First-principles data

Co/Si-terminated CoSi(100) with adsorbed CoF | rev-vdW-DF2 | shortest Co-Si distance (adsorbate Co, surface Si) 2.17 Å | d_min(Co_ads-Co_surf) 2.48 Å | shortest F-Co distance (adsorbate F, surface Co) 2.00 Å | internal Co-F bond length of the adsorbate 1.89 Å
surface-bound CoF2 on silicon-terminated CoSi2(111) | rev-vdW-DF2 (remark: some starts fell apart, so it may be short-lived) | shortest Co-Si distance (adsorbate Co, surface Si) 2.30 Å | d_min(Co_ads-Co_surf) 2.39 Å | shortest F-Si distance (adsorbate F, surface Si) 1.73 Å | internal Co-F bond length of the adsorbate 2.11 Å